Formula & Symmetry & Method & Remark & Theoretical minimum direct band gap [eV] \\
\hline
SnHfS2Se2 & C2/m & MS-PBEl & doubtful: the gap is so narrow that the bands may be crossed or inverted & 0.773 \\